DFT results

With PBEsol, we obtain for Hf0.5Zr0.5O2 in the orthorhombic Pbcn structure with 6.25% Ti substitution on the cation sublattice (lattice-matched to the polar phase's (001) plane under -3% biaxial strain, own minimum-energy orientation, cation disorder from a single Hf15Zr15Ti2O64 SQS) (remark: not checked against measurements) a shortest edge of the pseudocubic cell of 4.864 Å, a middle edge of the pseudocubic cell of 5.077 Å and a longest edge of the pseudocubic cell of 5.764 Å. With TASK, we obtain for near-interfacial V_O in an amorphous HfO2/InGaZnO4 bilayer, both layers amorphous (depth in a-InGaZnO4 = 6.3 Å, relative to interface 1) (remark: one site in one model; a metastable level in HSE06; the glass itself may hold the carrier; a nearby site is lower; a lower state of another sort isn't counted; a lower structure may be missing; the same calculation in HSE06 missed its lab check) a transition level above valence band of amorphous InGaZnO4 (+2/+1) of 2.23 eV. Calculations on rhodium cluster (n = 3) on a bare MgO(100) substrate (no chemical reaction with the support) with r2SCAN+rVV10 (remark: this method missed its lab check) yield an energy of the heaped or upright form less the flat-lying form of -0.07 eV. With r2SCAN, we obtain for an In atom (bonded to 5 O; to 6 O without the defect; 2.42 Å from the defect) at an O vacancy (charge 0; the missing O was bonded to 2 In and 1 Zn; nearest metals Zn at 1.7 Å, In at 1.9 Å, In at 2.4 Å, Zn at 2.9 Å and Zn at 3.1 Å) in a-InGaZnO4 (cooling rate 270 K/ps) (remark: such values missed their lab check, which had only other elements; a learned potential made the glass; the sign means little, as η is near 1) a quadrupole coupling C_Q of ¹¹⁵In of -119 MHz and a field-gradient asymmetry η of 0.96. With r2SCAN, we obtain for the point defect Cl_i in wurtzite AlN (space group P63mc, hexagonal) (lowest-energy structure on the migration pathway) (remark: not checked against measurements) a relaxation volume (charge +1, Fermi level at the valence band top) of 17.0 Å³ and a relaxation volume (charge +1, Fermi level at the conduction band bottom) of 23.8 Å³. With rev-vdW-DF2, we obtain for dissociation of adsorbed C2H4 into 2 adsorbed CH2 on Ru(0001) a C-C distance in the transition state (breaking bond) of 1.99 Å, a magnitude of the transition state's imaginary frequency (rigid slab) of 552 cm-1, a net Bader charge on the adsorbate in the transition state of -0.57 e and a zero-point correction to the forward barrier of -0.12 eV. Calculations on LaOs4Sb12 (space group Im-3) (r2SCAN structure) with LAK + Boltzmann transport with a constant mean free path (remark: not checked against measurements) yield a transverse orbital magnetoresistance Δρ/ρ (averaged over three axes, with field times mean free path at 100 T nm) of 3.0 %, a transverse orbital magnetoresistance Δρ/ρ (averaged over three axes, with field times mean free path at 1000 T nm) of 58 %, a longitudinal orbital magnetoresistance Δρ/ρ (averaged over three axes, with field times mean free path at 100 T nm) of 1.2 % and a longitudinal orbital magnetoresistance Δρ/ρ (averaged over three axes, with field times mean free path at 1000 T nm) of 18 %. With r2SCAN+rVV10, we obtain for a C atom (in a molecule with no bond to the surface; bonded to H, O and 2 C) of intact adsorbed iPrOH on α-cristobalite SiO2(101) surface with 2.4 OSi(CH3)3 and 2.4 OH groups per nm² (adsorbed at an areal density of 0.61/nm²) (remark: one of several forms of this termination) a bond length C-H of 1.10 Å, a bond length C-O of 1.44 Å, a shortest bond length C-C of 1.51 Å, a longest bond length C-C of 1.52 Å and a height above the adsorbate-free surface's top heavy atom of -0.9 Å. Calculations on the homogeneous gas reaction in which Mo(CO)5 oxidatively adds CH3CH2I to afford Mo(C2H5)I(CO)5 with ωB97X-D3(BJ) (remark: a species has a lower, rearranged form) yield a C-I distance (broken bond, in the product) of 4.90 Å, a C-I Mayer bond order (broken bond, in the product) of 0.03, a Mo-C distance (new bond in the product) of 2.36 Å, a Mo-C Mayer bond order (new bond in the product) of 0.81, a Mo-I distance (new bond in the product) of 2.79 Å and a Mo-I Mayer bond order (new bond in the product) of 0.91. With r2SCAN-D4//PBE0-D3(BJ), we obtain for the gas-phase reaction Rh(MeCp)(cod) + NH3 → Rh(NH2)(cod) + MeCpH (cod: 1,5-cyclooctadiene) (remark: not checked against measurements; the saddle lies below the separated products; the barrier from the reactants' complex may be much higher) an activation enthalpy at 298 K (one step, from separated reactants) of 122.8 kJ/mol. With ωB97X-D3(BJ), we obtain for gaseous Ir(C2H4)(CO)⁺ (singlet, cation of: carbonyl(ethylene)iridium) a Hirshfeld charge on the Ir atom of 0.53 e, a Hirshfeld charge on the ethylene ligand of 0.29 e and a Hirshfeld charge on the carbonyl ligand of 0.18 e. Calculations on an In atom (bonded to 5 O; 2.96 Å from the defect) at interstitial H (charge -1; as a hydroxyl; nearest metals Ga at 2.4 Å, In at 2.7 Å, In at 2.8 Å, Zn at 3.0 Å and In at 3.0 Å) in amorphous 1:1:2 indium-gallium-zinc oxide with r2SCAN (remark: such values missed their lab check, which had only other elements; a learned potential made the glass; it may ionize in a larger cell; metals trap two of the electrons, and in HSE06 such forms are almost never as stable as charge +1; includes a lasting rearrangement of the glass) yield a quadrupole coupling C_Q of ¹¹⁵In of -219 MHz and a field-gradient asymmetry η of 0.52. With r2SCAN+rVV10, we obtain for O3 on an otherwise clean Ni(111) surface (non-dissociative adsorption, θ = 1.20 nm⁻²) (remark: this method missed its lab check; a lower site may have been missed; at best metastable, as a reacted form is lower in r2SCAN+rVV10) an adsorption energy (negative if bound) of -3.59 eV. With HSE06-D3(BJ) on r2SCAN+rVV10 geometries, we obtain for a single N atom on a pristine freestanding h-BN monolayer (atom at the site where it lands) a net spin moment of 1 μB and a calculated gap between the filled and empty levels at Γ (in a periodic sheet of 72 atoms) of 3.17 eV. Calculations on an N atom (in C3H3N2; bonded to 2 C, and to 2 Mo of the surface) of reacted imidazole (split into C3H3N2 (on Mo) and H (on Mo)) on Mo(110), with half a layer of O in threefold hollows (2×1) (coverage 0.89 per nm²) with RPBE ΔSCF on r2SCAN+rVV10 geometries (remark: not checked against measurements; other products may be lower) yield a core-level N 1s binding-energy shift (relative to N bonded to 2 C in gaseous imidazole, after adding the adsorbate-free surface's work function) of -0.28 eV. Calculations on the band of the symmetric Ge-H stretch of GeH3 bonded to Si (one mode per cell) at the reacting site before the step GeH3* → GeH* + H2(g) (at two bonded surface atoms (Si-GeH3 and Si-H)) on Si(110) with adsorbed H covering the rest of the surface (computational cell 1.3 nm² in area) with r2SCAN+rVV10 (remark: not checked against measurements; this method's intensities are noisy on Si and Ge, and weak ones by twofold or more) yield an infrared intensity (per cell, field normal to the surface) of 45 km/mol. Calculations on the gas-phase dissociative ionization e⁻ + VOF → VF⁺ + O + 2 e⁻ with ωB97M-V//ωB97X-D3(BJ) (remark: not checked against measurements; unsure, as CCSD(T) disagrees) yield a thermochemical threshold energy at 0 K of 13.60 eV. With r2SCAN+rVV10 on r2SCAN geometries, we obtain for borosilicate glass with 4 B per 15 Si and one extra Na atom (in charge state +1, mean value across supercells) (remark: not checked against measurements; the glass is a bond-switching model) a barrier to migrate 10 Å from its lowest site of 0.48 eV. With PBEsol ΔSCF on r2SCAN+rVV10 geometries, we obtain for a surface Hf atom (bonded to 7 O, and to Cl of the adsorbate; 2.0 Å below the adsorbate-free surface's top heavy atom) beside intact adsorbed Si2Cl6 on hydroxylated monoclinic HfO2(-111), with 2.3 terminal OH and 2.3 bridging OH per nm² (coverage 0.76 per nm²) (remark: its lab check passed, but had no case like this; partly dissociated, with a bond stretched by over 18%; its calibration, in a metal, may not carry over; at best metastable, as a reacted form is lower; less sure for a transition metal in a compound) a core-level Hf 4f7/2 binding energy (from the vacuum level of the adsorbate-free surface, calibrated to one measured line) of 21.17 eV. With PBE0-D3(BJ), we obtain for gaseous GeFCl3 a dipole moment of 0.96 D, a HOMO energy of -9.83 eV, a calculated HOMO-LUMO gap of 7.48 eV, a zero-point energy of 17.6 kJ/mol, a standard entropy at 298 K of 349 J/(mol K) and a harmonic wavenumber of the strongest infrared band of 470 cm-1. Calculations on aqueous acid attack by H3O⁺ on cluster-modeled Ta2O5 (TaO(OH)2-OTaO(OH)2) with hydrolytic Ta-O bond rupture (2 additional explicit water molecules, 1 M etchant, hydrolysis) with ωB97M-V/SMD//B3LYP-D4 (remark: this method missed its lab check; the metal has fewer neighbors than in many solids, so may react far more easily than its film; the metal may hold too few waters; ωB97M-V's barriers on metals are below measured ones; forms with a further bridge, which can be much lower, were left out) yield a gas-phase electronic part of the Gibbs energy barrier at 25 °C of 92.6 kJ/mol, a continuum solvation part of the Gibbs energy barrier at 25 °C of -26.1 kJ/mol, a zero-point part of the Gibbs energy barrier at 25 °C of -0.6 kJ/mol, a thermal enthalpy part of the Gibbs energy barrier at 25 °C of -3.4 kJ/mol and an entropic (-TΔS) part of the Gibbs energy barrier at 25 °C of 6.0 kJ/mol. With ωB97M-V//ωB97X-D3(BJ), we obtain for the gas-phase dissociation Sb(SiMe3)3⁻ → Sb(SiMe3)2⁻ + SiMe3 (remark: not checked against measurements; the ion is at best metastable) a dissociation energy at 0 K of 0.60 eV. Calculations on the first transition state in the aqueous cleavage of the Ge-O bond of Ge(OH)3-OSiH3 (a cluster model of SiGe's oxide) by OH⁻ (3 further explicit waters, etchant at 1 mol/L, associative path; at this point: Ge-O forms and H transfer) with B3LYP-D4/C-PCM yield a Ge-O distance (bond to the leaving group) of 1.817 Å, a magnitude of the imaginary frequency of 92 cm-1, a Ge-O distance (forming bond) of 2.365 Å and an angle between the forming bond and the bond to the leaving group of 174 degrees. Calculations on the reaction C2H2N3* + H* → triazole at a full inhibitor layer of 1,2,4-triazole (bound by triazole + OH* → C2H2N3* + H2O; 2.7 per nm²) on amorphous Al2O3 with 7.2 OH/nm² (1.11 nm² of surface per supercell) with ωB97M-V//r2SCAN+rVV10 (remark: r2SCAN+rVV10 missed its lab check on layers' densities and losses; one patch of a glass that a learned potential made; the slab has a lower form) yield an activation barrier of 2.45 eV, a reaction energy (to the adsorbed products) of 1.04 eV, a reaction energy (to the separated products) of 3.01 eV and a desorption energy of the gaseous product of 1.96 eV. With r2SCAN+rVV10, we obtain for the reaction [C4H4N]* + HfCp(NMe2)3 → NMe2* + [C4H4N]Hf(C5H5)(NMe2)2* (HfCp(NMe2)3 = (cyclopentadienyl)tris(dimethylamido)hafnium) at a full inhibitor layer of pyrrole (bound by pyrrole → C4H4N* + ½ H2; 4.0 per nm²), less one molecule per cell, on bare Cu(111) (1.48 nm² cell) (remark: not checked against measurements; a product has no bond to the surface, and might desorb) a reaction energy (from the separated reactants to the adsorbed products) of -1.02 eV. With r2SCAN+rVV10, we obtain for the etch step *Co + *I → CoI(g) (the Co is an adatom, and takes I from the terrace) on Co(0001) with a terrace I coverage of 1.2 nm⁻² (periodic surface cell, 0.84 nm² in area) (remark: not checked against measurements; a higher saddle may lie on the way) an activation barrier of 0.16 eV and a reverse barrier (from the adsorbed products) of 0.14 eV. Calculations on the N_O defect in amorphous Ga2O3 (at an O site with original Ga–O bond lengths of 1.81, 1.87 and 1.92 Å) with DD-PBE0 (remark: a learned potential made the glass; not checked against measurements, and a related check on crystals missed; one site in one model) yield a reaction energy of filling the O vacancy (negative if favourable) (from ½N2, charge 0 when empty and -1 when filled, Fermi level at the conduction band minimum) of -1.60 eV and a reaction energy of filling the O vacancy (negative if favourable) (from ½N2, charge +2 when empty and -1 when filled, Fermi level at the conduction band minimum) of -3.75 eV. Calculations on one He atom in Si4O5N2 glass (at the bottleneck of one simulation cell, within a ring of 8 Si, 3 N and 5 O, centered 1.98 Å from the nearest atom of the unperturbed glass, shortest contact He···O 2.21 Å) with PBE0-D3(BJ) on r2SCAN+rVV10 geometries (remark: not checked against measurements; a learned potential made the glass) yield a barrier to permeation (highest point of the easiest path through the glass, relative to the free gas) of 0.46 eV and a barrier to diffusion (highest point of the easiest path through the glass, relative to the lowest site) of 0.49 eV. With RPBE on rescaled r2SCAN geometries, we obtain for the point defect F_i in AlN2Ti (space group I41/amd, tetragonal) (F on the N site with the host atom pushed off it, p(HF) = p(H2) = 1 bar, assuming no compound formation) (remark: not checked against measurements) a log10 of the solubility in F atoms per host atom (100 °C) of -66.9, a log10 of the solubility in F atoms per host atom (400 °C) of -39.2 and a log10 of the solubility in F atoms per host atom (800 °C) of -26.2. With r2SCAN+rVV10, we obtain for a free-standing (011) film of 6 cation layers cut from polar orthorhombic (Pca21) Hf0.5Zr0.5O2 (polar axis c, Hf and Zr in alternate planes, bare) (remark: not checked against measurements; includes the effect of the field from its faces' net charge; it may have no barrier to the lower form; only metastable) an excess stress per face along the cell's 5.25 Å edge (positive if tensile) of 0.03 N/m, an excess stress per face perpendicular to the cell's 5.25 Å edge (positive if tensile) of 4.22 N/m and a magnitude of the shear excess stress per face along the cell's 5.25 Å edge of 0.92 N/m. Calculations on the gas-phase dissociative ionization e⁻ + GaMe(NCO) → GaMe⁺ + NCO + 2 e⁻ with B2GP-PLYP-D3(BJ)//ωB97X-D3(BJ) (remark: not checked against measurements) yield a thermochemical threshold energy at 0 K of 10.80 eV. With r2SCAN+rVV10, we obtain for a free-standing (100) film of 6 cation layers cut from polar orthorhombic (Pca21) ZrO2 (polar axis c, 2×1 cell, bare) (remark: not checked against measurements; the k-mesh can miss a band edge) an electron affinity (from the bulk band edge, mean of both faces) of 3.40 eV.